DFT results

Within HSE06@PBE, a (100)-oriented surface of Zn6SeTe5 (C2) (6.4 Å thin film) is found to have a calculated band gap of 2.31 eV.
A neutral Ir_In center (12-fold site) in LaIrIn5 (P4/mmm) (supercell of 28 atoms) was studied in r²SCAN, where its density of states within about 0.4 eV of the Fermi level equals 0.389 states/eV per atom.
Within LDA, a Pb_Sn center in bct Sn (I4/mmm) (doped with 6.25% lead) (remark: doubtful) is found to have a density of states within about 0.4 eV of the Fermi level of 0.481 states/eV per atom.
Within r²SCAN, Cd2SSe (Pmn21) is found to have a lattice constant a of 4.249 Å, a lattice constant b of 8.509 Å, a lattice constant c of 6.000 Å, a density of 5.141 g/cm³, a mean distance to the nearest neighbour of 2.575 Å and a mean distance from Se to its 4 nearest neighbours of 2.650 Å.
Within PBE, Ga-I is found to have a density of states within about 0.4 eV of the Fermi level of 0.247 states/eV per atom.
Within HSE06@PBE, a film with its surfaces parallel to the (010) planes of BaSnS2 (roughly 12 Å in thickness, outermost Ba sites occupied by Pb) is found to have a calculated smallest direct gap of 2.440 eV.
A neutral Mo vacancy in WMo2VSe8 (P-6m2) (36-atom cell, from the pure elements) was studied in PBE+D3(BJ), where its formation energy equals 5.46 eV.
Nb2O5 (Pbam) was studied in rSCAN, where its calculated band gap equals 3.00 eV. In experiments on Nb2O5 (phase not stated), the band gap is 3.4 eV (n-type).
Within HSE06@PBE, Zn2CdS3 (Cmc21) is found to have a calculated band gap of 2.84 eV.
A (110)-oriented surface of zinc-blende BAs (13.5 Å thin film) was studied in PBE0@PBE, where its calculated band gap equals 1.71 eV. When BAs (cubic, F-43m) is measured, the band gap is 2.1 eV (single crystal, (110) face, approximate, interior of cleaved surface, p-type, possible tip-induced band bending, scanning tunnelling spectroscopy).
A film with its surfaces parallel to the (001) planes of SnO2 (~8 Å thick) was studied in HSE06+D3(BJ), where its ionization energy equals 8.42 eV.
A (110)-oriented surface of Ni2MgSn (Fm-3m) (6.5 Å thin film) was studied in PBE+rVV10L, where its density of states within about 0.2 eV of the Fermi level equals 0.597 states/eV per atom.
A neutral Ti_i center in BaTiO3 (Cmm2) (+2.4% biaxial (110) strain, 30-atom supercell, elemental reference states) was studied in PBE (remark: doubtful), where its formation energy equals 3.35 eV.
Within PBEsol, NbP2O7 (Pa-3) (remark: doubtful) is found to have a density of states within about 0.4 eV of the Fermi level of 0.423 states/eV per atom.
Within HSE06@PBE, the (100) surface of Bi2O2S (I4/mmm) (7.6 Å film) is found to have a calculated smallest direct gap of 2.581 eV.
Within PBE, Ga substituting for Si in SnSiO4 (Cmmm) (12.5% Ga) is found to have a lattice constant a of 6.371 Å, a lattice constant b of 6.519 Å, a lattice constant c of 2.999 Å, a mean distance from the doped site to its 6 nearest neighbours of 2.008 Å and a change in volume per atom of 1.737 %.